DFT results

[rVV10] orthorhombic TaMoSe4 [Pmma], isolated sheet, 3L: energy of cleavage = 0.49 J/m^2
[WC] orthorhombic BaAuGa2 [Cmcm], (001)-oriented surface, 10.8 Å thick film: density of states N(E) averaged over approximately E_F ± 0.2 eV = 0.556 states/eV per atom
[HSE] hcp ruthenium metal, (10-11)-oriented surface, 10.2 Å thick film: density of states N(E) averaged over approximately E_F ± 0.2 eV = 0.793 states/eV per atom
[r²SCAN] hexagonal Zr2NiZn3 [P63/mmc], (10-10)-oriented surface, 4.4 Å thick film: density of states N(E) averaged over approximately E_F ± 0.2 eV = 0.978 states/eV per atom
[GGA-PBEsol] monoclinic Cd3Zn3Te2S2Se2 [Cm]: Debye temperature derived from elastic moduli = 219.0 K
[r²SCAN] trigonal Pb3Hf2TiO9 [P3m1]: unit cell dimension a = 5.747 Å, c-axis length = 7.127 Å
[r²SCAN] rhombohedral ordered In0.8Ga0.2Te0.6Se0.4 [R3m], (010)-oriented surface, 6.3 Å thick film (remark: doubtful: it includes the strain energy of another functional's geometry): surface formation energy = 0.24 J/m^2
[r2SCAN+rVV10] tetragonal TiNbV [P4/nmm], (110)-oriented surface, 4.5 Å thick film: surface formation energy = 2.38 J/m^2
[TM] tetragonal TiNbSi2As2 [P4mm], neutral Nb-on-Ti antisite, 24-atom supercell: density of states N(E) averaged over approximately E_F ± 0.4 eV = 0.285 states/eV per atom
[r2SCAN+SOC] Mg2Pd4In3 [P-3m1]: density of states N(E) averaged over approximately E_F ± 0.2 eV = 0.359 states/eV per atom
[HSE] PdAu2Sn2Sb2 [C2/m], (010) surface, 10.6 Å film: density of states N(E) averaged over approximately E_F ± 0.2 eV = 0.389 states/eV per atom
[GGA-PBEsol] trigonal SrCa2As2 [P-3m1], Mg substitutional on Ca, substitution level 1/12: energy of substitution = 0.70 eV